First-principles data

| Formula | Symmetry | Method | Result |
|---|---|---|---|
| Ag3OF | P21/c | r²SCAN shifted to the HSE06 gap | refractive index at long wavelengths 2.90; electronic permittivity 8.41; refractive index at 589 nm 3.24; birefringence at long wavelengths 0.469; birefringence at 589 nm 0.963; onset of direct absorption at 1 per μm 1.16 eV |
| juangodoyite Na2Cu(CO3)2 | P21/c | DFT-r2SCAN | gap slope with pressure 0.9 meV/GPa; calculated gap slope with log volume -0.04 eV; calculated least direct gap slope with log volume -1.27 eV; log moment slope with log volume 0.03; hydrostatic bulk modulus 48.8 GPa |
| Mg2Ni5Si4 | Fmmm | DFT-r2SCAN | unscreened plasma energy of free electrons 4.26 eV; least unscreened plasma energy over polarisations 2.80 eV; lowest plasmon 18.28 eV; plasmonic quality −ε1/ε2 at 633 nm 0.16; sunlight absorbed by an opaque piece 42 %; daylight through a 10 nm film 30 % |
| potassium strontium cadmium bromide KSrCdBr$_{5}$ | C2/c | r²SCAN+rVV10 | quadrupole coupling size (Sr) 37.1 MHz; highest NQR line (Sr) 6.16 MHz; field gradient Vzz (Cd) 2.96 ×10²¹ V/m²; field gradient's asymmetry (Cd) 0.96 |